Simulation summary

indium monophosphide in F-43m, No. 216, recoiling In atom, bonded to 4 P, 144-atom cell at 0 K, kicked along [-1 -0.72 0.65], 11° from pointing at a bonded neighbour, on a line that passes 0.5 Å from the P atom 2.5 Å ahead | r²SCAN molecular dynamics | greatest kinetic energy of any other atom (after a recoil of 6.91 eV) 2.9 eV | greatest kinetic energy of any other atom (after a recoil of 8.29 eV) 3.6 eV | greatest kinetic energy of any other atom (after a recoil of 9.95 eV) 4.4 eV | greatest kinetic energy of any other atom (after a recoil of 11.9 eV) 5.4 eV | greatest kinetic energy of any other atom (after a recoil of 14.3 eV) 6.7 eV | greatest kinetic energy of any other atom (after a recoil of 15.7 eV) 7.4 eV